Computed values

gas-phase reaction ZrCl2(NH2)2 → ZrCl(NH2)2 + Cl by r2SCAN-D4//PBE0-D3(BJ) (remark: not checked against measurements) -> bond dissociation enthalpy (BDE) at 298 K 495.0 kJ mol⁻¹
a-HfO2 with a surface OH coverage of 6.7 per nm², dichlorobis(cyclopentadienyl)hafnium adsorbed on a full inhibitor layer of aniline (bound by aniline + OH* → C6H6N* + H2O; 4.2 per nm²), less one molecule per cell,, A = 1.19 nm² per cell by transition-state theory on HSE06-D3(BJ)//r2SCAN+rVV10 (remark: not checked against measurements; one patch of a glass that a learned potential made; with estimated vibrations) -> Arrhenius desorption activation energy of the intact molecule at 250 °C 0.92 eV, log10 k_des (k_des in s⁻¹) for desorption of the intact molecule at 150 °C 6.6, log10 k_des (k_des in s⁻¹) for desorption of the intact molecule at 250 °C 8.8, log10 k_des (k_des in s⁻¹) for desorption of the intact molecule at 350 °C 10.2
amorphous In-Ga-Zn oxide (In:Ga:Zn = 1:1:2), Ga atom (bonded to 4 O; 3.26 Å from the defect) at interstitial H (charge -1; as H on metal; nearest metals Zn at 1.8 Å, In at 1.9 Å, Zn at 2.9 Å, Ga at 3.0 Å and Zn at 3.2 Å) by r²SCAN (remark: such values missed their lab check; a learned potential made the glass; usually not the lowest form at this charge) -> ⁷¹Ga quadrupole coupling constant (C_Q) 11.2 MHz, EFG tensor asymmetry 0.32
W (space group Im-3m, #229), (3 2 -1) face, off-cut from (110), not reconstructed by PBEsol (remark: not checked against measurements) -> γ_surf 3.86 J m⁻²
Ru adatom on the (10-12) surface of hcp Ru, most stable bulk-truncated termination by r²SCAN (remark: not checked against measurements; uses lower magnetic states in which it wasn't relaxed) -> harmonic TST attempt frequency for the hop across [010] 1.9 THz, ν_imag at the saddle point (magnitude), across [010] 1.8 THz
wurtzite-type AlN with indium substituted on 8.33% and lutetium on 8.33% of the cation sites, fully relaxed, single Al40In4Lu4N48 SQS by r²SCAN (remark: the same calculation in r2SCAN+rVV10 missed its lab check) -> k_t² 7.1 %
β-Si3N4(0001) with surface densities of 6.0 nm⁻² for NH2 and 6.0 nm⁻² for NH, band of the antisymmetric N-H stretch of weakly hydrogen-bonded NH2 bonded to Si (one mode per cell) at the reacting site before the step N-H* + SiH2I2 → N-SiH2I* + HI, in-plane cell area of 1.5 nm² by rev-vdW-DF2 -> average length of the bonds undergoing the stretching vibration 1.021 Å
Nb,N-codoped monoclinic HfO2 (P21/c) with Nb on 3.12% of cation sites and N on 1.56% of anion sites, fully relaxed, single Hf31NbO63N SQS by PBEsol (remark: not checked against measurements) -> total energy difference with respect to the polar Pca2_1 polymorph -64.7 meV per formula unit
wurtzite ZnO (space group P63mc), As on O's site, charge 0, spin 1/2, about Cs symmetry by DD-PBE0 on HSE06 geometries -> spin population summed over all As atoms 0.53 electrons, spin population summed over all O atoms 0.27 electrons, spin population summed over all Zn atoms 0.21 electrons
ferroelectric LiNbO3 (space group R3c), Ru on Li's site by DD-RSH-CAM (remark: less sure for a partly filled d or f shell) -> ε(+4/+3) − E_v 2.61 eV, E_c − ε(+4/+3) 3.68 eV, ε(+3/+2) − E_v 3.25 eV, E_c − ε(+3/+2) 3.05 eV, ε(+2/+1) − E_v 3.85 eV, E_c − ε(+2/+1) 2.45 eV
amorphous indium zinc oxide with an atomic In:Zn ratio of 1:3, O atom (bonded to 1 In and 3 Zn; 3.79 Å from the defect) at an O vacancy (charge +2; the missing O was bonded to 2 In and 2 Zn; nearest metals In at 1.6 Å, Zn at 2.8 Å, In at 2.8 Å, Zn at 3.2 Å and Zn at 3.2 Å) by r²SCAN (remark: not checked against measurements; a learned potential made the glass; includes a lasting rearrangement of the glass; without the cell's charged background, about 0.2 eV higher per unit of positive charge; with the core hole its sign may differ) -> initial-state contribution to the O 1s binding energy shift from the average over O atoms in the defect-free film 0.26 eV, initial-state oxygen 1s core-electron binding energy minus that of the same atom without the defect 0.19 eV
AlCl3 on a-SiO2 with 2.1 Me3SiO and 2.1 OH per nm², adsorbed without dissociation, 0.69/nm² by RPBE-D3//r2SCAN+rVV10 (remark: not checked against measurements; distant slab atoms move, so it may depend on the cell's size; one small patch, and a learned potential made the glass; the surface is metastable, as it has a lower form) -> adsorption energy relative to ½ Al2Cl6 -0.72 eV
Mg-substituted polar orthorhombic Hf0.5Zr0.5O2 with Mg on 6.25% of cation sites and 3.12% of the O sites vacant to compensate it, fully relaxed, single Hf15Zr15Mg2O62 SQS by HSE06 on r2SCAN+rVV10 geometries (remark: not checked against measurements) -> theoretical band gap (counting any defect levels) 5.37 eV
decomposition of surface-bound SiH(CH3)2 to surface-bound Si(CH3)2 and hydrogen adatom on Ir(111) by rev-vdW-DF2 (remark: not checked against measurements) -> reaction energy at infinite separation of the adsorbed species -1.12 eV
Co(0001) (clean surface), reaction MoCl5 → MoCl4* + Cl* at a full inhibitor layer of aniline (bound by aniline → C6H6N* + ½ H2; 2.0 per nm²), less one molecule per cell,, in-plane cell area 1.47 nm², pressure of the gas 10 Pa by transition-state theory on r2SCAN+rVV10 (remark: not checked against measurements; an unconfirmed saddle; the product can fall back, so it assumes a further step that takes 1 s; with estimated vibrations) -> log₁₀ of the net reaction rate per surface site (s⁻¹) at 250 °C, side reactions ignored 1.1, log₁₀ of the net reaction rate per surface site (s⁻¹) at 400 °C, side reactions ignored 0.8, log₁₀ of the net reaction rate per surface site (s⁻¹) at 550 °C, side reactions ignored 0.7
O⁻ + BH⁺ ion-pair channel of gas-phase B(O)H under electron impact by CCSD(T)//ωB97X-D3(BJ) (remark: not checked against measurements) -> thermochemical onset at 0 K 17.83 eV
HfZrO4 (space group Pc, #7), N atom occupying an O lattice site, polar orthorhombic phase, Hf and Zr in alternate (001) planes, charge +2, spin 1/2, on the O site with 2 Hf and 1 Zr at a mean 2.11 Å, about C1 symmetry, nucleus: O with 1 N at 1.38 Å, 2 Hf at 2.21 to 2.29 Å and 1 Zr at 2.45 Å, 1.38 Å from the atom with the most spin by r2SCAN on HSE06 geometries -> ¹⁷O C_Q -11.2 MHz, Voronoi spin population of the atom 0.138 electrons
Se + Cd system (two neutral atoms in free space), lowest-energy electronic state found by scalar-relativistic r2SCAN -> highest occupied molecular orbital (HOMO) energy at r = 2.2 Å -5.43 eV, highest occupied molecular orbital (HOMO) energy at r = 2.4 Å -5.25 eV
interstitial O at the coincidence interface of NiAl(110) with two sheets of graphene, one solute in every 1.04 nm², 9:20 surface cells coincident, 30° twist, graphene lattice strained by 0.8% and -1.2% by r2SCAN+rVV10 (remark: the same calculation in r2SCAN missed its lab check; an idealized interface, with no sites tried inside the graphene) -> Rice-Wang change in cleavage work per impurity atom (negative when embrittling), impurity left on the NiAl side of the cleaved interface -0.03 eV, shift in the work of separation per unit interface area due to segregation, for cleavage leaving the solute on NiAl 0.00 J m⁻²
Na + Sn system (two neutral atoms in free space), lowest-energy state found, separate α and β spatial orbitals by scalar-relativistic r2SCAN -> ⟨S²⟩ value at R = 2 Å 3.75, ⟨S²⟩ value at R = 2.2 Å 3.75, ⟨S²⟩ value at R = 2.4 Å 3.75
2H-AlN, Ru atom occupying an Al lattice site, net spin moment: 1 μB for charge 0, 2 μB for charge -1 by HISS (remark: the spin is unsure; this method missed its lab check) -> acceptor ionization energy (0/-1) 3.81 eV, E_c − ε(0/-1) 2.80 eV
SiFI2(ads) → SiI2(ads) + F(ads) on Si-terminated CoSi2(111) by harmonic transition-state theory on RPBE//rev-vdW-DF2 -> log10 of the forward rate constant in s⁻¹ at 200 °C 7.6, log10 of the forward rate constant in s⁻¹ at 300 °C 8.5, log10 of the forward rate constant in s⁻¹ at 400 °C 9.1, log10 of the site-normalized backward rate constant in s⁻¹ at unit coverages, 300 °C 9.5
the reaction CHCHCO* + O* → CCHCO* + OH* on Rh(111) by optB88-vdW//rev-vdW-DF2 (remark: the same calculation in rev-vdW-DF2 missed its lab check) -> E_act vs. separately adsorbed reactants 1.41 eV
amorphous InGaZnO4 (cooled at 270 K/ps), O atom (bonded to 1 In, 1 Ga and 2 Zn; 3.98 Å from the defect) at interstitial H (charge +1; as a hydroxyl; nearest metals Zn at 2.4 Å, Zn at 2.6 Å, In at 2.7 Å, Ga at 3.0 Å and In at 3.0 Å) by HSE06 on r2SCAN geometries (remark: such values missed their lab check; a learned potential made the glass; includes a lasting rearrangement of the glass) -> C_Q (e²qQ/h) of ¹⁷O 3.94 MHz